With r²SCAN on r²SCAN+rVV10 geometries, we obtain for a surface In atom (bonded to 4 O, and to Cl of the adsorbate; 1.3 Å below the adsorbate-free surface's top heavy atom) beside intact adsorbed TiCl4 on non-crystalline InGaZnO4 carrying 6.9 OH per nm² of surface (areal coverage of 0.86 per square nanometer) (remark: one small patch, and a learned potential made the glass; the surface is metastable, as it has a lower form; a bond of the surface opens) an atoms-in-molecules (AIM) charge on In in the ground state of 1.90 e and a final-state partial charge on In from Bader analysis, including the charge of the core hole of 2.31 e.
Calculations on the Si_In–Vac_In pair in c-In2O3 (charge -2, on the In site with 6 O at 2.18 Å and the In site with 6 O at 2.13 to 2.23 Å, atom: In with 6 O at 2.07 to 2.41 Å, 3.3 Å from the defect) with r2SCAN yield a QTAIM atomic charge of In in the ground state of 1.94 e and a change in In Bader charge relative to the perfect crystal of 0.01 e.